{"formula": "C13H14Br2Ti", "sg": "C2/c, #15", "xc": "r²SCAN+rVV10 shifted to the HSE06 gap", "refractive index at 589 nm (at 16° from c)": 1.93, "refractive index at 589 nm (along b)": 1.93, "refractive index at 589 nm (at 38° from a)": 1.96}
{"formula": "potassium silver sulfide K2Ag4S3", "sg": "C2/m, #12", "xc": "r²SCAN shifted to the HSE06 gap", "refractive index at 589 nm (perpendicular to the bc plane)": 2.62, "refractive index at 589 nm (along b)": 2.64, "refractive index at 589 nm (along c)": 2.89}